Computed values

When a Ga atom (neighbours O at 1.80, 1.83, 1.87 and 1.96 Å; nearest metal Ga at 2.96 Å; 2.59 Å from the defect) at interstitial H (charge 0; as H on metal; nearest metals Zn at 1.6 Å, Ga at 2.6 Å, Zn at 3.2 Å, Ga at 3.4 Å and In at 3.4 Å) in non-crystalline In–Ga–Zn oxide with [In]:[Ga]:[Zn] = 1:2:1 is calculated with HSE06 on r2SCAN geometries (remark: a learned potential made the glass; the structure isn't a minimum in HSE06; this method's Ga and In couplings were 30 to 70% too small in two measured radicals; the isotropic part lacks core polarization; this form is never the stable one in HSE06), the isotropic ⁶⁹Ga hyperfine interaction A_iso is -18.3 MHz, the ⁶⁹Ga hyperfine tensor principal component with the smallest absolute value is -17.9 MHz, the ⁶⁹Ga hyperfine principal value (intermediate in magnitude) is -18.3 MHz and the ⁶⁹Ga hyperfine tensor eigenvalue of greatest magnitude is -18.7 MHz. When AlI3 on Al/Ni-terminated NiAl(110) is calculated with RPBE//rev-vdW-DF2 (remark: the same calculation in rev-vdW-DF2 missed its lab check), the adsorption energy, with more negative values meaning stronger binding is -0.83 eV and the E_f [reference phases: Al(s), HI(g), H2(g)] is -3.51 eV. When an isolated In⁰–In⁰ atom pair (lowest electronic state found, head-on collision, by centre-of-mass energy) is calculated with scalar-relativistic CCSD(T) (remark: not checked against measurements), the minimum interatomic separation R_min in a collision at 1 eV is 2.154 Å, the minimum interatomic separation R_min in a collision at 3 eV is 2.005 Å, the minimum interatomic separation R_min in a collision at 10 eV is 1.766 Å, the minimum interatomic separation R_min in a collision at 30 eV is 1.514 Å, the minimum interatomic separation R_min in a collision at 100 eV is 1.238 Å and the minimum interatomic separation R_min in a collision at 300 eV is 0.982 Å. We ran ωB97M-V//ωB97X-D3(BJ) on the gas-phase dissociation MoCpMe2 → MoMe2 + Cp (remark: not checked against measurements; a ground state's spin is unsure) and found that its D_0 is 3.34 eV. We ran LDA on HfO2 (polar orthorhombic Pca2₁) doped with Eu on 12.5% of the cation sublattice and charge-balanced by vacancies on 3.12% of O sites (stress-free, one quasi-random Hf28Eu4O62 cell) and found that its mean static dielectric constant at fixed strain is 22.7, its ε11^S (static, a = long axis) is 20.0, its ε22(0), electronic plus ionic, at fixed strain is 23.3 and its static dielectric constant along the polar c axis at fixed strain is 24.8. When a C atom (bonded to O and 3 C) of gaseous tert-butanol (tBuOH) (isolated molecule) is calculated with r2SCAN+rVV10, the interatomic distance between bonded C and O atoms is 1.44 Å, the d_min(C–C) is 1.52 Å and the longest C–C bond length is 1.53 Å. We ran ωB97M-V/SMD//B3LYP-D4 with 12 explicit outer waters on [Sc(SO4)(H2O)5]⁺ dissolved in water (pentagonal bipyramidal, singlet, ligand bound by 2 sulfuryl O; ligand, in any protonation state: sulfate) and found that its sum of IAO charges on the outer-shell water molecules is 0.53 e. We ran r2SCAN on r2SCAN+rVV10 geometries on an Al atom (in C4H10Al; bonded to 2 C, and to Cl of the surface) of reacted AlEt3 (split into C4H10AlCl (with Cl from the slab, with no bond to the surface) and C2H5 (on Si)) on Si(100)-(2×1) with two Cl atoms per dimer, one at each end (coverage 0.85 per nm²) (remark: other products may be lower) and found that its Al Bader charge (ground state) is 2.25 e, its Bader charge of Al with the core hole (hole charge included) is 2.24 e and its change in adsorbate Bader electron population from the ground state to the core-hole state (overestimates electron transfer) is 0.37. When a C atom (in a molecule with no bond to the surface; bonded to 3 C and Hf; one of 2 alike) of intact adsorbed Hf(MeCp)2Me(OMe) on a-SiO2 functionalized with OH at 4.1 groups/nm² (coverage 0.69 per nm²) is calculated with HSE06 ΔSCF on r2SCAN+rVV10 geometries (remark: not checked against measurements; one small patch, and a learned potential made the glass; the surface is metastable, as it has a lower form), the core-level C 1s binding-energy shift (relative to C bonded to 3 C and Hf in gaseous Hf(MeCp)2Me(OMe)) is 0.24 eV. We ran PBEsol on HSE06 geometries on V_Ge in α-germanium (at the measured lattice, charge -1, spin 1/2, about Cs symmetry, nucleus: Ge with 4 Ge at 2.45 to 2.47 Å, 4.2 Å from the atom with the most spin, mean of 2 alike) (remark: probably depends on the cell's size; sensitive to the k-mesh) and found that its Voronoi spin population of the atom is 0.030 electrons. We ran optB88-vdW on rev-vdW-DF2 geometries on an ordered monolayer of the carboxylic acid C12H24O2 (R-COOH → RCOO* + ½ H2, R = undecyl) on bare Co(0001) (5.44 molecules per nm², 2 per cell) (remark: not checked against measurements; uncertain by about 0.2 μB) and found that its change in the ferromagnetic slab's spin magnetic moment on monolayer formation is -0.1 μB per molecule. We ran PBEsol on a 3-atom Mn cluster on monolayer MoS2 (unreacted with the surface) (remark: the same calculation in r2SCAN+rVV10 missed its lab check; rests on an intact structure that is metastable against reacting with the surface; its magnetic state differs between methods) and found that its energy of the heaped or upright form less the flat-lying form is 0.60 eV. We ran HSE06 on a single H2O inserted as an intact molecule or an OH pair into a low-density (5.24 g/cm³) a-InGaZnO4 model (at a site beside a void where it rests at charge 0 as two hydroxyls, with O bonded to Zn at 2.04 Å, In at 2.21 Å, Zn at 2.27 Å, and O bonded to Zn at 1.98 Å, In at 2.15 Å) (remark: a learned potential made the glass; not checked against measurements, and a related check on crystals missed; one site in one model) and found that its energy of two hydroxyls relative to the intact molecule is -0.48 eV. When the oxygen-containing Σ75 asymmetric boundary (3 -4 0)/(2 -11 10) (52.2° misorientation) in RuAl (CsCl type) (lowest arrangement found, 4.5 solute atoms per nm²) is calculated with r²SCAN (remark: not checked against measurements; the solute changed the boundary's structure; a lower structure may exist), the avg. per-solute segregation energy (ref. ground-state site in bulk RuAl, negative = attractive) is -2.19 eV. When interstitial H in amorphous In-Ga-O with an In/Ga atomic ratio of 3/1 (180-atom sample no. 6, Fermi level at the conduction band minimum, against ½H2) is calculated with DD-PBE0 (remark: a learned potential made the glass; the activation energy is too high, to judge by measurements), the E_f + Em (lowest formation energy, long-range migration barrier), q = +1 is 0.33 eV. When Sb_Hf in HfZrO4 (HZO) [Pc] (polar orthorhombic phase, Hf and Zr in alternate (001) planes, charge -2, spin 1/2, about C1 symmetry, nucleus: Zr with 7 O at 2.13 to 2.35 Å, with the most spin) is calculated with HSE06 (remark: hardly checked against measurements for such a metal; this charge is never the stable one; a lower, rearranged state exists; much of the isotropic part may be the PAW potential's error; the isotropic part is numerically unsure by about 3 MHz; the orbital term is left out, and may be large; the isotropic part lacks core polarization), the isotropic ⁹¹Zr HFCC is 45.1 MHz. We ran r2SCAN with HSE06 band edges on Mg_Ge in rutile germanium dioxide [P4_2/mnm] (remark: a further charge may be stable) and found that its highest stable charge state is 0.00 e and its lowest thermodynamically stable charge state is -2 e. When the reaction Al(CH3CH(CH3)O)I2* → Al(CH3CH(CH3)O)I* + I* on Al-terminated γ-TiAl(110) is calculated with harmonic transition-state theory on RPBE//rev-vdW-DF2, the log10 of the forward rate constant in s⁻¹ at 200 °C is 11.6, the log10 of the forward rate constant in s⁻¹ at 300 °C is 11.8, the log10 of the forward rate constant in s⁻¹ at 400 °C is 11.9, the common logarithm of the rate constant of the back reaction in s⁻¹ per site, at 300 °C and unit coverages is 11.5 and the base-10 logarithm of the reactive sticking coefficient at 300 °C is 0.0. When an Al atom (in AlClH2N; bonded to N and Cl, and to 2 N of the surface) of the adsorbed product of the step N-AlMeCl* + NH3 → N-AlCl(NH2)* + CH4 (earlier: AlMe2Cl monomer binds at N-H and loses Me as CH4) on AlN(10-10) surface with every topmost Al capped by one NH2 and every topmost N by one H (coverage 1.08 per nm²) is calculated with PBEsol ΔSCF on r2SCAN+rVV10 geometries (remark: its lab check passed, but had no case like this; its calibration, in a metal, may not carry over; the product may have lower forms), the Al 2p3/2 XPS binding energy referred to the vacuum level of the surface before adsorption and calibrated to a single measured peak is 77.90 eV. When the reaction Ti(CH3)2* + H* → Ti(CH3)* + CH4* on N/Ti-terminated TiN(100) is calculated with RPBE//rev-vdW-DF2 (remark: a lower minimum lies just before the saddle; only an estimate, as no saddle converged), the activation barrier with respect to the separately adsorbed reactants is 0.17 eV. When rock salt-type AlN:Sc (33.3% of cations) (stress-free, one quasi-random Al32Sc16N48 cell) is calculated with LDA (remark: the same calculation in r2SCAN+rVV10 missed its lab check), the ΔE relative to wurtzite is -47.2 meV per formula unit. When one CH4 molecule in organosilicate glass (SiCOH) with one methyl group to three Si (modelled as Si30C10O55H30) (at one cell's bottleneck, centred 1.27 Å from the nearest atom of the undisturbed glass, closest contact H to H 2.01 Å) is calculated with transition-state theory on r2SCAN+rVV10 (remark: not checked against measurements; the glass is a bond-switching model; uncertain by an order of magnitude or more; a real film may be far more permeable), the log10 P at 25 °C for that cell (dilute-gas permeability P in mol/(m·s·Pa)) is -23.7, the log10 P at 200 °C for that cell (dilute-gas permeability P in mol/(m·s·Pa)) is -20.3 and the log10 P at 400 °C for that cell (dilute-gas permeability P in mol/(m·s·Pa)) is -18.4. When HCN_ads on iridium (111) is calculated with detailed balance with unit sticking on optB88-vdW//rev-vdW-DF2 (remark: the same calculation in rev-vdW-DF2 missed its lab check on binding energies), the log10 k_des (s⁻¹) at 200 °C is 3.9, the log10 k_des (s⁻¹) at 300 °C is 6.2 and the log10 k_des (s⁻¹) at 400 °C is 7.8. We ran LDA on r2SCAN+rVV10 geometries on a shorted capacitor of wurtzite Al0.67Sc0.33N (0001) between Ti-ended TiN(111) electrodes (8 cation planes thick, ordered alloy with zigzag chains of the rarer cation, at -2% biaxial strain, rock-salt TiN strained to fit the film, abrupt single-domain model) (remark: the same calculation in r2SCAN+rVV10 missed its lab check; the electrode is strained by up to 7.5%; includes any change in the interface's bonding) and found that its n-type SBH difference between polarization states (away from minus toward the electrode) is -1.05 eV.